Q: What does GGA-PBEsol give for Ba4Cu5Ag (No. 38)?
A: The volume is 27 A^3/atom.

Task: estimate the r²SCAN result for LiZr3Zn4 (No. 229).
Answer: volume 18 A^3/atom